When Cu3Au3Ag2In6Sn2 in Fmm2, #42 is calculated with DFT (r2SCAN), the avg. distance from Cu to its 9 NNs is 2.839 Å.